DFT results

| Crystal | Space group | Method | Atomic volume [Å³ per atom] |
|---|---|---|---|
| PbCuOsO<sub>5</sub> | C2/c | r2SCAN+U | 13.6 |